First-principles data

Within r²SCAN-D4//ωB97X-D3(BJ), the gas-phase ion-pair formation e⁻ + HfCl3(OtBu) → HfCl2(OtBu)⁺ + Cl⁻ + e⁻ (remark: not checked against measurements) is found to have a 0 K thermochemical limit for the reaction of 8.66 eV.
dissociative electron ionisation of an isolated PO<sub>2</sub>Br molecule giving neutral PO<sub>2</sub>, Br⁺ and 2 outgoing electrons was studied in B2GP-PLYP-D3(BJ)//ωB97X-D3(BJ) (remark: not checked against measurements), where its 0 K thermochemical limit for the reaction equals 14.42 eV.
the gas-phase ion-pair formation e⁻ + ZnMe(OSiMe3) → Zn(OSiMe3)⁺ (rearranged) + CH3⁻ + e⁻ was studied in PBE0-D3(BJ)//ωB97X-D3(BJ) (remark: not checked against measurements), where its 0 K thermochemical limit for the reaction equals 9.35 eV.
the gas-phase dissociative ionization e⁻ + Mo(iPrCp)H → Mo(iPrCp) + H⁺ + 2 e⁻ was studied in ωB97M-V//ωB97X-D3(BJ) (remark: not checked against measurements; a ground state's spin is unsure), where its 0 K thermochemical limit for the reaction equals 16.65 eV.
the gas-phase dissociative electron attachment e⁻ + WCl4 → WCl3 + Cl⁻ was studied in PBE0-D3(BJ)//ωB97X-D3(BJ) (remark: not checked against measurements), where its 0 K thermochemical limit for the reaction equals 0.32 eV.
Within PBE0-D3(BJ)//ωB97X-D3(BJ), the reaction WO(NH<sub>2</sub>)<sub>2</sub>(g) + e⁻ → WO(NH<sub>2</sub>)(g) + NH<sub>2</sub>⁻(g) (remark: not checked against measurements) is found to have a 0 K thermochemical limit for the reaction of 3.89 eV.
e + CI<sub>2</sub> → I + CI+ + 2e (dissociative ionization, gas phase) was studied in B2GP-PLYP-D3(BJ)//ωB97X-D3(BJ) (remark: this method's mean absolute error is over its lab check's limit), where its 0 K thermochemical limit for the reaction equals 10.55 eV.
e + TiBr<sub>2</sub> → Br + TiBr+ + 2e (dissociative ionization, gas phase) was studied in ωB97M-V//ωB97X-D3(BJ) (remark: not checked against measurements), where its 0 K thermochemical limit for the reaction equals 11.19 eV.
Within r²SCAN-D4//ωB97X-D3(BJ), the gas-phase dissociative ionization e⁻ + HfCl2(NMe2)2 → HfCl2(NMe2) + NMe2⁺ + 2 e⁻ (remark: not checked against measurements; a ground state's spin is unsure; the ion is taken intact, though it has a lower isomer) is found to have a 0 K thermochemical limit for the reaction of 12.54 eV.
the gas-phase ion-pair formation e⁻ + RuCpEt(CO)2 → RuCp(CO)2⁻ + C2H5⁺ + e⁻ was studied in r²SCAN-D4//ωB97X-D3(BJ) (remark: not checked against measurements), where its 0 K thermochemical limit for the reaction equals 8.47 eV.
the gas-phase ion-pair formation e⁻ + SnMe2 → SnMe⁺ + CH3⁻ + e⁻ was studied in PBE0-D3(BJ)//ωB97X-D3(BJ) (remark: not checked against measurements), where its 0 K thermochemical limit for the reaction equals 9.15 eV.
Within PBE0-D3(BJ)//ωB97X-D3(BJ), the gas-phase electron-impact dissociative ionization e + V(OH)<sub>3</sub> → V(OH)<sub>2</sub>⁺ + OH + 2e (remark: not checked against measurements) is found to have a 0 K thermochemical limit for the reaction of 11.43 eV.
Within PBE0-D3(BJ)//ωB97X-D3(BJ), the gas-phase dissociative ionization e⁻ + SiHEt2 → SiEt2 + H⁺ + 2 e⁻ (remark: not checked against measurements) is found to have a 0 K thermochemical limit for the reaction of 16.52 eV.
dissociative electron attachment to gas-phase MoOS<sub>2</sub> yielding MoS<sub>2</sub>⁻ + O was studied in CCSD(T)//ωB97X-D3(BJ) (remark: not checked against measurements; a large triples correction), where its 0 K thermochemical limit for the reaction equals 3.42 eV.
the gas-phase dissociative electron attachment e⁻ + Sn(allyl)Cl3 → SnCl3 + allyl⁻ was studied in r²SCAN-D4//ωB97X-D3(BJ) (remark: not checked against measurements), where its 0 K thermochemical limit for the reaction equals 1.55 eV.
the gas-phase electron-impact dissociative ionization e + GeCl<sub>3</sub>(NCO) → GeCl<sub>3</sub>⁺ + NCO + 2e was studied in ωB97M-V//ωB97X-D3(BJ) (remark: not checked against measurements), where its 0 K thermochemical limit for the reaction equals 12.34 eV.
the gas-phase dissociative electron attachment e⁻ + Ta(O)Me → TaO + CH3⁻ was studied in PBE0-D3(BJ)//ωB97X-D3(BJ) (remark: not checked against measurements), where its 0 K thermochemical limit for the reaction equals 2.83 eV.
OH⁻ formation from gaseous Fe(OH)<sub>2</sub> by electron-induced ion-pair dissociation, leaving Fe(OH)⁺ was studied in CCSD(T)//ωB97X-D3(BJ) (remark: not checked against measurements), where its 0 K thermochemical limit for the reaction equals 10.51 eV.
Within r²SCAN-D4//ωB97X-D3(BJ), the gas-phase dissociative ionization e⁻ + IrOF2 → IrOF + F⁺ + 2 e⁻ (remark: not checked against measurements) is found to have a 0 K thermochemical limit for the reaction of 21.10 eV.
Within ωB97M-V//ωB97X-D3(BJ), the fragmentation of an isolated SnF<sub>4</sub>(AsH<sub>3</sub>) molecule into SnF<sub>4</sub>⁻ and AsH<sub>3</sub> upon electron attachment (remark: not checked against measurements) is found to have a 0 K thermochemical limit for the reaction of -2.06 eV.
the gas-phase ion-pair dissociation e⁻ + BrNO → NO⁺ + Br⁻ + e⁻ was studied in B2GP-PLYP-D3(BJ)//ωB97X-D3(BJ) (remark: not checked against measurements), where its 0 K thermochemical limit for the reaction equals 7.16 eV.
Within CCSD(T)//ωB97X-D3(BJ), the gas-phase ion-pair formation e⁻ + ZnCl(O2CH) → Zn(O2CH)⁺ + Cl⁻ + e⁻ (remark: not checked against measurements) is found to have a 0 K thermochemical limit for the reaction of 9.18 eV.
the gas-phase dissociative electron attachment e⁻ + HfF4(CO) → HfF3(CO) + F⁻ was studied in r²SCAN-D4//ωB97X-D3(BJ) (remark: not checked against measurements), where its 0 K thermochemical limit for the reaction equals 3.04 eV.
Within CCSD(T)//ωB97X-D3(BJ), the ionizing electron–molecule collision e + Bi(OH) → OH + Bi⁺ + 2e in the gas phase (remark: not checked against measurements; an atom's spin-orbit lowering may be too small) is found to have a 0 K thermochemical limit for the reaction of 9.98 eV.
the ion-pair process e⁻ + MoCl<sub>4</sub>(NH<sub>2</sub>) → [MoCl<sub>4</sub>]⁻ + [NH<sub>2</sub>]⁺ + e⁻ (gas phase) was studied in r²SCAN-D4//ωB97X-D3(BJ) (remark: not checked against measurements), where its 0 K thermochemical limit for the reaction equals 10.78 eV.
the gas-phase dissociative electron attachment e⁻ + IrF5 → IrF4 + F⁻ was studied in PBE0-D3(BJ)//ωB97X-D3(BJ) (remark: not checked against measurements; includes a large, rough spin-orbit shift), where its 0 K thermochemical limit for the reaction equals -1.29 eV.
Within PBE0-D3(BJ)//ωB97X-D3(BJ), dissociative electron attachment to gas-phase RhOI<sub>2</sub> yielding RhOI⁻ + I (remark: not checked against measurements) is found to have a 0 K thermochemical limit for the reaction of -0.89 eV.
Within B2GP-PLYP-D3(BJ)//ωB97X-D3(BJ), the gas-phase dissociative electron attachment e⁻ + Zn(OiPr) → Zn + OiPr⁻ (remark: not checked against measurements) is found to have a 0 K thermochemical limit for the reaction of -0.44 eV.
e + BO<sub>2</sub> → O + BO+ + 2e (dissociative ionization, gas phase) was studied in ωB97M-V//ωB97X-D3(BJ) (remark: not checked against measurements), where its 0 K thermochemical limit for the reaction equals 18.64 eV.
Within r²SCAN-D4//ωB97X-D3(BJ), the gas-phase dissociative ionization e⁻ + In(iPr)2 → In(iPr)⁺ + iPr + 2 e⁻ (remark: not checked against measurements) is found to have a 0 K thermochemical limit for the reaction of 7.17 eV.
Within ωB97M-V//ωB97X-D3(BJ), the gas-phase dissociative electron attachment e⁻ + SiH(OMe) → Si(OMe) + H⁻ (remark: not checked against measurements) is found to have a 0 K thermochemical limit for the reaction of 2.46 eV.
the gas-phase dissociative ionization e⁻ + SnMeBr3 → SnMeBr2⁺ + Br + 2 e⁻ was studied in PBE0-D3(BJ)//ωB97X-D3(BJ) (remark: not checked against measurements), where its 0 K thermochemical limit for the reaction equals 10.74 eV.